compound	symmetry	system	theory	QTAIM atomic charge of O in the ground state [e]	O Bader charge variation ΔQ with respect to the perfect lattice [e]
monoclinic ZrO2	P21/c	Ga on Zr's site next to Ge on Zr's site, charge -1, atom: O with 1 Ge at 1.88 Å and 2 Zr at 2.20 to 2.22 Å, 1.9 Å from the defect	DFT-r2SCAN	-1.30	0.06
monoclinic HfO2	P21/c	Ta on Hf's site next to Zr on Hf's site, charge +1, atom: O with 1 Ta at 2.05 Å, 2 Hf at 2.19 to 2.29 Å and 1 Zr at 2.33 Å, 2.1 Å from the defect	DFT-r2SCAN	-1.32	0.03